Pt7Cu in #225, sodium atom occupying a copper lattice site, 1 of 4 replaced
functional: vdW-DF3-opt2
electronic density of states near the Fermi level (within about 0.4 eV): 1.155 states/eV per atom

Mn3Pd4In in #139, cadmium atom occupying an indium lattice site, 1 of 4 replaced
functional: r2SCAN
electronic density of states near the Fermi level (within about 0.4 eV): 0.333 states/eV per atom
electron spin polarization in an energy window around E_F: 1.59 %
total spin magnetic moment of the cell: 0.191 Bohr magnetons
maximum local spin moment: 4.313 Bohr magnetons